DFT results

Compound & Space group & System & Method & Density of states within about 0.2 eV of the Fermi level [states/eV per atom] \\
\hline
NbSi₃C₄ & P3m1 & (112̄0)-oriented surface, 7.8 Å thick layer & DFT-PBEsol & 0.186 \\
C54 TiGe2 & Fddd & (100) surface, 7.5 Å film & MS2 & 0.770 \\